Task: estimate the r2SCAN meta-GGA result for Si3B4O12 [I-43d, No. 220].
Answer: volume per atom 13.8 Å³/atom